First-principles data

Q: What does PET-OMat-S+D3(BJ) (machine-learned potential) give for K4NaLiP2 (space group C2/m) (remark: doubtful: the cell and its end members may not have kept one structure)?
A: The mixing enthalpy with respect to P63/mmc K2NaP and P63/mmc K2LiP is 6.315 meV/atom.